| crystal | case | theory | remark | infrared intensity (per cell, field normal to the surface) [km/mol] |
|---|---|---|---|---|
| zinc-blende ZnS(110), with one H2S for each top Zn, a third of them split into SH and H | band of the symmetric Si-C stretch of CH3 bonded to Si (one mode per cell) at the reacting site after the step S-H* + SiMe3(NMe2) → S-SiMe3* + HNMe2, 1.2 nm² cell | rev-vdW-DF2 | not checked against measurements; the product may have lower forms | 7.1 |